We ran r2SCAN+rVV10 on HfO2 in the tetragonal P42/nmc phase with 12.5% titanium substitution on the cation sublattice (on a (111) polar-phase template at -2% epitaxial strain, in its own energetically favored orientation, one Hf28Ti4O64 quasirandom configuration) (remark: the tetragonal cell is distorted, and is tetragonal only on average; the atoms moved further after the cell was relaxed, which leaves some stress) and found that its Z*(Ti), mean is 5.26 e, its Z*(Hf), mean is 5.25 e and its Z*(O), mean is -2.62 e.

When Co(CH2CHCH2)(CO) adsorbed on the Si-precovered (12.8 nm⁻²), Co/Si-terminated (100) surface of CoSi (surface cell area 1.17 nm²) is calculated with rev-vdW-DF2 (remark: this method missed its lab check on clean surfaces), the ΔE_form (ref. Co(s), CH4(g), H2O(g), H2(g)) is 3.47 eV and the adsorption energy difference from the bare surface (positive if weaker) is 0.32 eV.

When the gas-phase ion-pair formation e⁻ + Te(SiMe3) → Te⁻ + SiMe3⁺ + e⁻ is calculated with r2SCAN-D4//ωB97X-D3(BJ) (remark: not checked against measurements), the thermodynamic threshold (T = 0 K) is 7.20 eV.

We ran r2SCAN on r2SCAN+rVV10 geometries on the reaction Si-O + NH3 → Si-NH2 + H-O of one molecule with one Si-O bond in SiO2 with an amorphous structure (one typical bond, r = 1.63 Å, θ(Si–O–Si) = 126°, nearest neighbors of attacked Si: 4 O, of leaving O: 2 Si) (remark: not checked against measurements; a learned potential made the glass; other bonds change too) and found that its ΔE(free molecule + empty glass → pre-reaction complex) is -0.08 eV.

When gaseous HCHO is calculated with PBE0-D3(BJ), the C-H bond length is 1.11 Å and the C-O bond length is 1.20 Å.

We ran ωB97X-D3(BJ) on gaseous ZnH(SMe)⁺ (doublet, cation of: hydrido(methanethiolato)zinc) and found that its centre-to-ligand Zn–H distance is 1.512 Å, its Zn–S distance is 2.314 Å and its θ(H–Zn–S) is 179 degrees.

We ran PBE0-D3(BJ) on the gas-phase reaction ZnCl2(py) → ZnCl2 + pyridine (py: pyridine) and found that its Zn-L bond length in the reactant (L = leaving ligand, bound through N) is 2.062 Å, its total Wiberg-Mayer bond index to the leaving ligand is 0.20, its compliance-based force constant of the bond that breaks is 101 N/m, its QTAIM charge of the leaving ligand in the reactant is 0.13 e and its bond snapping energy (electronic, unrelaxed fragments) is 147 kJ mol⁻¹.

When an H atom (of a hydroxyl; nearest O at 0.966 and 2.39 Å; its O has Zn at 2.00 Å (which has 3 O), In at 2.20 Å (5 O), In at 2.36 Å (6 O)) at interstitial H (charge -1; as a hydroxyl; nearest metals Zn at 2.4 Å, In at 2.7 Å, In at 2.8 Å, Zn at 2.9 Å and In at 2.9 Å) in reduced-density amorphous InGaZnO4 (ρ = 4.75 g cm⁻³) is calculated with LAK on r2SCAN geometries (remark: such values missed their lab check, which had only other elements; a learned potential made the glass; metals trap two of the electrons, and in HSE06 such forms are almost never as stable as charge +1; includes a lasting rearrangement of the glass), the ²H quadrupole coupling constant C_Q is 0.304 MHz and the quadrupole asymmetry parameter η is 0.02.

We ran ωB97M-V//ωB97X-D3(BJ) on the breakup of the free negative ion WH2Cl2⁻ into WHCl2⁻ and H fragments (remark: not checked against measurements) and found that its D(0 K) is 2.95 eV.

When Pt7Cu [Fm-3m] (orientation-averaged, single crystal, diffuse surface scattering (p = 0)) is calculated with RPBE + a Boltzmann size-effect model (remark: not checked against measurements; its bulk resistivity comes from a calculation that missed its lab check), the electrical resistivity at T = 295 K for a square cross-section interconnect line with 5 nm width is 21.1 μΩ cm, the electrical resistivity at T = 295 K for a square cross-section interconnect line with 10 nm width is 15.6 μΩ cm, the electrical resistivity at T = 295 K for a square cross-section interconnect line with 20 nm width is 12.8 μΩ cm and the electrical resistivity at T = 295 K for a square cross-section interconnect line with 50 nm width is 11.2 μΩ cm.

When an isolated pair of neutral B and Cr atoms (lowest electronic state found, relative to the separate atoms) is calculated with scalar-relativistic PBE0 (remark: not checked against measurements), the two-body interaction energy at 0.1 Å separation is 8766.8 eV, the two-body interaction energy at 0.125 Å separation is 6148.2 eV, the two-body interaction energy at 0.15 Å separation is 4524.2 eV, the two-body interaction energy at 0.2 Å separation is 2649.2 eV, the two-body interaction energy at 0.25 Å separation is 1650.6 eV and the two-body interaction energy at 0.3 Å separation is 1081.6 eV.

When the CF4/Ru(0001) adsorption system is calculated with rev-vdW-DF2 (remark: this method missed its lab check on binding energies), the Gibbs adsorption energy within the harmonic approximation at 200 °C and 10 Pa is 0.90 eV, the Gibbs adsorption energy within the harmonic approximation at 300 °C and 10 Pa is 1.10 eV and the Gibbs adsorption energy within the harmonic approximation at 400 °C and 10 Pa is 1.30 eV.

When wurtzite-structure Al0.67Sc0.33N with 16.7% of its cation sites occupied by La ((0001) growth plane, +3% biaxial strain, disorder represented by a single quasi-random Al24Sc16La8N48 supercell) is calculated with r2SCAN+rVV10, the cell volume normalized per cation site is 26.68 Å3, the c/a lattice parameter ratio is 1.414, the mean wurtzite internal parameter u is 0.4163 and the mean in-plane stress (tensile positive) is 5.6 GPa.

When gaseous Mo(OC6H5)Cl4 is calculated with ωB97M-V//ωB97X-D3(BJ), the multiplicity of the most stable spin state is 2.

When wurtzite-structure AlN with 8.33% of its cation sites occupied by Dy (stress-free, Al44Dy4N48 SQS supercell, one configuration) is calculated with HSE (remark: the same calculation in r2SCAN+rVV10 missed its lab check), the high-frequency relative permittivity ε∞ perpendicular to c is 4.38 and the high-frequency relative permittivity ε∞ along c is 4.54.

We ran PBEsol ΔSCF on r2SCAN+rVV10 geometries on a Cl atom (bonded to H, and to Ti of the surface) of intact adsorbed HCl on bare (001) surface of C54-TiSi2 (surface coverage 0.64 nm⁻²) (remark: its lab check passed, but had no case like this; the thin slab distorts; the surface is metastable, as it has a lower form; at best metastable, as a reacted form is lower) and found that its chlorine 2p3/2 electron binding energy below the Fermi level after calibration against a single experimental peak is 201.05 eV.